Computed values

1. α-cristobalite SiO2(101) with 4.9 single silanols per nm², reaction O-Zr(NMe2)3* + NH2 → O-Zr(NMe2)2(NMeCH2)* + NH3 (hydrogen abstraction by a radical; following O-H* + Zr(NMe2)4 → O-Zr(NMe2)3* + HNMe2; the grafted Zr is bonded to one O and one OH of the surface), 1.63 nm² cell: r2SCAN+rVV10 (remark: the starting surface has a lower form) Bader charge on the reacting C atom in the transition state 0.35 e, Bader charge on the reacting H atom in the transition state 0.14 e, Bader charge on the reacting N atom in the transition state -0.82 e
2. bare WC(0001), ending in W, etch step CH3Cl(g) → CH3 (on 3 W) + Cl (on 3 W) (CH3Cl breaking its C-Cl bond), 0.88 nm² cell: r2SCAN+rVV10 Bader charge on the reacting C atom in the transition state -0.02 e, Bader charge on the reacting Cl atom in the transition state -0.50 e